Simulation summary

[HSE06] BaMgO6SnW (space group R3m): theoretical band gap = 3.11 eV
[r²SCAN] B2ReV (space group I41md): theoretical band gap = 0.00 eV
[r²SCAN] O6RhSr2V (space group I4/m): theoretical band gap = 0.51 eV
[DD-r2SCANH with spin-orbit coupling] AsKSTe (space group Cc): theoretical band gap = 1.29 eV
[HSE06] Al2CTe (space group I-42d): theoretical band gap = 1.37 eV
[HSE06] GaS4Sb (space group I-4): theoretical band gap = 2.79 eV
[TASK] epsilon-VO(PO4) (space group Cc): theoretical band gap = 2.32 eV
[HSE06] Be3CoS4 (space group I-42m): theoretical band gap = 3.13 eV